compound  symmetry  case  method  remark  result
the reaction MoO2(acac)2* → MoO(acac)2* + O* on Mo(321)  -  acac: acetylacetonate  harmonic transition-state theory on r2SCAN+rVV10//rev-vdW-DF2  the same calculation in rev-vdW-DF2 missed its lab check on barriers; the barrier may be far too high, as the path may not begin at the reactant's lowest pose  base-10 logarithm of the forward reaction rate constant in s⁻¹ at 200 °C 5.4; base-10 logarithm of the forward reaction rate constant in s⁻¹ at 300 °C 6.9; base-10 logarithm of the forward reaction rate constant in s⁻¹ at 400 °C 7.9; log₁₀(k_−1/s⁻¹), reverse step, per site with θ = 1 for each reacting adsorbate, T = 300 °C -6.5
N2H4(ads) on Rh(111) precovered with cyclopentadienyl (Cp) groups at 1.9 per nm²  -  1.57 nm² surface supercell  rev-vdW-DF2  -  adsorbate net charge from Bader charge analysis 0.16 e; Δφ on adsorption -0.13 eV; ω_max of the adsorbate (harmonic) 3383 cm^-1
H interstitial near the Si(110) interface with SiO2  -  0.3 Å deep in the Si from interface 1, bonds to 1 Si at charge +1 vs. 1 Si at charge -1  HISS  one site in one model; shallow levels aren't counted  q(EF = E_VBM), Si 1 e; q at EF = E_CBM of Si -1 e
OH-terminated m-HfO2(-111) (terminal OH: 2.3 nm⁻², bridging OH: 2.3 nm⁻²)  -  Cl atom (in Cl4W; bonded to W, and to Hf of the surface; Cl-W 2.44 Å, Cl-surface Hf 2.73 Å; one of 2 alike) of the adsorbed product of the step O-H* + WCl5 → O-WCl4* + HCl, θ = 0.76 nm⁻²  HSE06 ΔSCF on r2SCAN+rVV10 geometries  not checked against measurements; the product may have lower forms  Cl 2p3/2 BE shift (reference: Cl attached to H in HCl vapor) -3.38 eV
C54-type TiSi2(001), clean and reconstructed, after I adsorption at 11.5 nm⁻²  -  removal of one surface atom as TiI(g), surface unit cell of 1.57 nm²  RPBE//r2SCAN+rVV10  not checked against measurements; a rebuilt layer, which a real surface needn't reach; an upper bound  ΔE_rem (minimum over sites found, any ligands supplied by the surface) 4.70 eV
wurtzite GaN:Ca (18.8% of cation sites) with compensating N vacancies (6.25% of N sites)  -  zero external stress, random alloy modelled by one Ga39Ca9N45 SQS  LDA  not checked against measurements; the gap is narrow, which makes responses unsure  thickness-extensional coupling factor squared, k_t² 4.6 %
amorphous ternary oxide containing gallium and zinc in a mole ratio of 5 to 1  -  Ga atom (neighbours O at 1.87, 1.93, 1.96 and 2.05 Å; H at 1.63 Å; nearest metal Ga at 2.88 Å; 1.63 Å from the defect) at an O vacancy with one H 2.1 Å away (charge -1; as H on metal; the missing O was bonded to 3 Ga; the metals nearest to the vacant site are Ga at 1.5 Å, Ga at 1.7 Å, Ga at 2.5 Å, Ga at 3.5 Å and Zn at 3.5 Å)  HSE06 on r2SCAN geometries  such values missed their lab check; a learned potential made the glass; metals trap two of the electrons  ⁷¹Ga quadrupolar coupling constant C_Q 11.7 MHz; quadrupolar asymmetry 0.79
amorphous multicomponent oxide with In, Ga and Zn cations in a mole ratio of 3:2:1  -  O atom (bonded to 2 Ga and 1 Zn; 3.37 Å from the defect) at an O vacancy holding one H (charge -1; as H on metal; the missing O was bonded to 1 In, 2 Ga and 1 Zn; nearest metals Ga at 1.8 Å, In at 1.9 Å, Ga at 2.3 Å, Zn at 2.3 Å and Ga at 3.5 Å)  HSE06 on r2SCAN geometries  such values missed their lab check; a learned potential made the glass; metals trap two of the electrons, and in HSE06 such forms are almost never as stable as charge +1  nuclear quadrupole coupling constant C_Q of ¹⁷O 4.72 MHz
O diffusion from a deeper to a shallower site at Al/Ru-terminated RuAl(110)  -  θ_O = 10.5 nm⁻² (8 atoms/cell), least-bound atom, IS: lowest minimum at depth 2.15–4.3 Å, FS: lowest subsurface minimum at depth ≤ 2.15 Å, rest of the adlayer still adsorbed  r2SCAN+rVV10 + harmonic transition-state theory on rescaled rev-vdW-DF2 geometries and vibrations  not checked against measurements; the slab may have a lower magnetic state  log10 k (k in s⁻¹) at 200 °C 0.6; log10 k (k in s⁻¹) at 300 °C 2.8; log10 k (k in s⁻¹) at 400 °C 4.3
TiSi  Pnma  dissolved V, rich limits set by the pure elements or spontaneous vacancies, ignoring other compounds  PBEsol on r2SCAN geometries  the same calculation in r2SCAN missed its lab check  equilibrium Ea for Ti-vacancy-assisted diffusion from the ground-state site, Ti-rich 6.78 eV; activation energy for Ti-vacancy-mediated diffusion at equilibrium under Si-rich conditions, referenced to the most stable site 5.07 eV
MoF5* → MoF4* + F* on Si-terminated Mo3Si(110) with 17.7 Si/nm² preadsorbed  -  1.35 nm² surface supercell  rev-vdW-DF2  this method missed its lab check on clean surfaces' barriers; the surface itself rearranges; the barrier may be too high, as the path starts above the reactants' lowest state; the search may have missed a lower arrangement of the layer; the barrier may be too low, as DFT didn't follow the whole path  activation barrier relative to the adsorbed reactant 0.38 eV; transition-state energy relative to the separately adsorbed products 0.92 eV
amorphous ternary oxide containing indium and zinc in a mole ratio of 1 to 2  -  H atom (neighbours Zn at 1.68 Å (which has 3 O), In at 1.95 Å (4 O); nearest O at 2.85 and 2.93 Å) at an O vacancy holding two H (charge +2; as one H on metal and a hydroxyl; the missing O was bonded to 2 In and 2 Zn; nearest metals Zn at 1.9 Å, In at 2.4 Å, Zn at 2.7 Å, In at 2.7 Å and Zn at 3.1 Å)  HSE06 on r2SCAN geometries  such values missed their lab check, which had only other elements; a learned potential made the glass  quadrupolar coupling C_Q(²H) 0.043 MHz; quadrupolar asymmetry 0.76